Q: What does ωB97M-V//r2SCAN+rVV10 give for the reaction Ru(C5H5)(CO)2* + H2 → RuH(CO)2* + CpH on β-Si3N4(0001) with 6.0 OH and 6.0 NH per nm², carrying the product of O-H* + RuCpEt(CO)2 → O-Ru(C5H5)(CO)2* + C2H6 (1.50 nm² cell) (remark: not checked against measurements; a lower path may exist; the slab has a lower form)?
A: The activation barrier relative to the adsorbed state is 2.30 eV and the apparent barrier (transition state vs. separated reactants) is 2.20 eV.

Q: What does transition-state theory on r2SCAN+rVV10 give for the reaction Ru(tmm)(CO)3 → Ru(tmm)(CO)2* + CO (Ru(tmm)(CO)3 = tricarbonyl(trimethylenemethane)ruthenium) at a full inhibitor layer of aniline (bound by aniline → C6H6N* + H*; 1.7 per nm²), less one molecule per cell, on bare amorphous HfO2 (1.19 nm² cell, gas at 10 Pa) (remark: not checked against measurements; one patch of a glass that a learned potential made; the reference layer relaxed to a lower form; with estimated vibrations)?
A: The 250 °C desorption rate constant of the gaseous product, as log10(k/s⁻¹) is 11.2 and the log10 of the reactive sticking coefficient at 250 °C is -8.6.

Q: What does transition-state theory on rev-vdW-DF2//r2SCAN+rVV10 give for the reaction [C5H4N]H* + HfCl4 → [C5H4N]HfCl3* + HCl at a full inhibitor layer of pyridine (bound by pyridine → C5H4N* + H*; 2.0 per nm²) on amorphous MoO3 with 4.1 OH per nm² (a model of molybdenum's native oxide) (1.46 nm² cell, gas at 10 Pa) (remark: not checked against measurements; a structure isn't fully relaxed; from a constrained structure, not a true saddle; its electronic state is in doubt; one patch of a glass that a learned potential made; with estimated vibrations)?
A: The base-10 logarithm of the per-site net rate in s⁻¹ at 150 °C, assuming no competing reactions is -9.7, the base-10 logarithm of the per-site net rate in s⁻¹ at 250 °C, assuming no competing reactions is -5.2 and the base-10 logarithm of the per-site net rate in s⁻¹ at 350 °C, assuming no competing reactions is -2.3.

Q: What does optB88-vdW//r2SCAN+rVV10 give for WCl5 adsorbed on bare Mo(110) (1.12 nm² cell) (remark: not checked against measurements)?
A: The ΔE$_{ads}$ for the molecularly adsorbed state (negative = stable) is -5.56 eV.

Task: estimate the transition-state theory on optB88-vdW//r2SCAN+rVV10 result for the reaction [C3H4F3S]* + MoCl5 → Cl* + [C3H4F3S]MoCl4* at a full inhibitor layer of CF3C2H4SH (bound by CF3C2H4SH → C3H4SF3* + ½ H2; 6.1 per nm²), less one molecule per cell, on clean tungsten (110) surface (1.48 nm² supercell, gas pressure 10 Pa) (remark: not checked against measurements; from a constrained structure, not a true saddle; the reference layer relaxed to a lower form; the top may be a constrained point on the way into the layer; with estimated vibrations).
Answer: base-10 logarithm of the per-site net rate in s⁻¹ at 250 °C, assuming no competing reactions -7.9, base-10 logarithm of the per-site net rate in s⁻¹ at 400 °C, assuming no competing reactions -6.5 and base-10 logarithm of the per-site net rate in s⁻¹ at 550 °C, assuming no competing reactions -5.5

Task: estimate the transition-state theory on optB88-vdW//r2SCAN+rVV10 result for the reaction Mo(CO)6 → Mo(CO)5* + CO* at a full inhibitor layer of ethanol (bound by EtOH → C2H5O* + ½ H2; 6.7 per nm²), less one molecule per cell, on bare TiN(100) (1.78 nm² cell, gas at 10 Pa) (remark: not checked against measurements; a product has no bond to the surface, and might desorb; the product can fall back, so it assumes a further step that takes 1 s; with estimated vibrations).
Answer: base-10 logarithm of the per-site net rate in s⁻¹ at 150 °C, assuming no competing reactions -20.0, base-10 logarithm of the per-site net rate in s⁻¹ at 250 °C, assuming no competing reactions -19.2 and base-10 logarithm of the per-site net rate in s⁻¹ at 350 °C, assuming no competing reactions -18.6

Q: What does r2SCAN+rVV10 give for the reaction MoCl5 → MoCl4* + Cl* at a full inhibitor layer of butanethiol (bound by BuSH → C4H9S* + ½ H2; 6.5 per nm²), less one molecule per cell, on NiAl (110), bare (cell footprint 0.92 nm²) (remark: not checked against measurements; the inhibitors move aside, over an unknown barrier; the reference layer relaxed to a lower form)?
A: The reaction energy to the adsorbed products, relative to the separated reactants is -1.20 eV.

Task: estimate the transition-state theory on r2SCAN+rVV10 result for the reaction Ru(tmm)(CO)3 → Ru(CO)3* + tmm* (Ru(tmm)(CO)3 = tricarbonyl(trimethylenemethane)ruthenium) at a full inhibitor layer of isopropanol (bound by iPrOH → C3H7O* + ½ H2; 3.4 per nm²), less one molecule per cell, on clean copper (111) surface (1.48 nm² supercell, gas pressure 10 Pa) (remark: not checked against measurements; from a constrained structure, not a true saddle; the inhibitors move aside, over an unknown barrier; the top may be a constrained point on the way into the layer; with estimated vibrations).
Answer: Arrhenius activation energy of the reaction from the adsorbed state at 250 °C 0.32 eV, log10 of the pre-exponential factor for the reaction from the adsorbed state in s⁻¹ at 250 °C 12.6, log10 of the forward rate constant from the adsorbed state (s⁻¹) at 250 °C 9.5, log10(k$_{rev}$/s⁻¹) at 250 °C 3.9 and log10 of the gross forward rate per site in s⁻¹ at 250 °C, not corrected for the reverse reaction -0.8

Q: What does rev-vdW-DF2//r2SCAN+rVV10 give for the reaction Si-H* + Mo(NtBu)2(NMe2)2 → Si-NMe2* + MoH(NtBu)2(NMe2) (Mo(NtBu)2(NMe2)2 = bis(tert-butylimido)bis(dimethylamido)molybdenum) on H-passivated Si(100)-2×1 with each dimer atom bonded to one H (cell footprint 2.36 nm²) (remark: r2SCAN+rVV10 missed its lab check on barriers; a lower path may exist)?
A: The activation barrier relative to the adsorbed state is 0.84 eV and the apparent barrier (transition state vs. separated reactants) is 0.21 eV.

Task: estimate the transition-state theory on optB88-vdW//r2SCAN+rVV10 result for the reaction [C2H3O2]* + Ru(C6H6)(chd) → [C2H3O2]Ru(C6H6)* + chd (Ru(C6H6)(chd) = (benzene)(1,3-cyclohexadiene)ruthenium) at a full inhibitor layer of acetic acid (bound by AcOH → C2H3O2* + ½ H2; 7.6 per nm²), less one molecule per cell, on clean ruthenium (0001) surface (1.57 nm² supercell, gas pressure 10 Pa) (remark: not checked against measurements; from a constrained structure, not a true saddle; with estimated vibrations).
Answer: base-10 logarithm of the per-site net rate in s⁻¹ at 150 °C, assuming no competing reactions -25.0, base-10 logarithm of the per-site net rate in s⁻¹ at 250 °C, assuming no competing reactions -20.1 and base-10 logarithm of the per-site net rate in s⁻¹ at 350 °C, assuming no competing reactions -17.0

Q: What does optB88-vdW//r2SCAN+rVV10 give for the reaction O-H* + TiBr4 → O-TiBr3* + HBr at a full inhibitor layer of (dimethylamino)trimethylsilane (bound by SiMe3(NMe2) + H* → SiC3H9* + C2H7N; 2.8 per nm²) on amorphous SiO2 with 4.1 OH per nm² (1.45 nm² cell) (remark: not checked against measurements; one patch of a glass that a learned potential made; the slab has a lower form)?
A: The apparent barrier (transition state vs. separated reactants) is 1.54 eV, the activation barrier relative to the adsorbed state is 2.19 eV, the shift of the transition-state energy by the inhibitor, inhibited less uninhibited surface, each at its best site is 1.77 eV, the reaction energy to the adsorbed products, relative to the separated reactants is 0.53 eV and the E(separated products) − E(separated reactants) is 0.85 eV.

Q: What does r2SCAN+rVV10 give for MoO2Cl2 adsorbed on a full inhibitor layer of butylphosphonic acid (bound by BuPO3H2 + OH* → PC4H10O3* + H2O; 1.4 per nm²) on amorphous WO3 with 4.1 OH per nm² (a model of tungsten's native oxide) (1.46 nm² cell) (remark: not checked against measurements; includes a rearrangement of the surface; one patch of a glass that a learned potential made)?
A: The ΔE$_{ads}$ for the molecularly adsorbed state (negative = stable) is -0.82 eV.